{"formula": "La2RuCu3Ge4", "sg": "P-4m2", "xc": "r2SCAN", "cell volume per atom [Å^3/atom]": 18.2}
{"formula": "La4PdPt3", "sg": "No. 25", "xc": "r2SCAN", "cell volume per atom [Å^3/atom]": 25.4}
{"formula": "Rb4Ag3NpBr12", "sg": "No. 229", "xc": "r²SCAN+U", "cell volume per atom [Å^3/atom]": 34.1}
{"formula": "La4AgGeN", "sg": "Cmcm", "xc": "r2SCAN", "cell volume per atom [Å^3/atom]": 27.9}
{"formula": "Ti3Ni2IrAl3", "sg": "No. 189", "xc": "r2SCAN", "cell volume per atom [Å^3/atom]": 14.3}
{"formula": "SnNSe", "sg": "No. 14", "xc": "r²SCAN+rVV10", "cell volume per atom [Å^3/atom]": 27.8}
{"formula": "MgRhP", "sg": "No. 62", "xc": "r2SCAN", "cell volume per atom [Å^3/atom]": 14.7}
{"formula": "Ti2Fe12P7", "sg": "No. 174", "xc": "r2SCAN", "cell volume per atom [Å^3/atom]": 11.4}
{"formula": "LiY2Te3", "sg": "No. 71", "xc": "r²SCAN+rVV10", "cell volume per atom [Å^3/atom]": 28.3}
{"formula": "Mg14TiVO16", "sg": "Pmmm", "xc": "r²SCAN+U", "cell volume per atom [Å^3/atom]": 9.5}
{"formula": "RbPaOSe2", "sg": "P21/m", "xc": "r²SCAN+rVV10", "cell volume per atom [Å^3/atom]": 29.4}
{"formula": "CoNi3Si2", "sg": "No. 72", "xc": "r2SCAN", "cell volume per atom [Å^3/atom]": 11.2}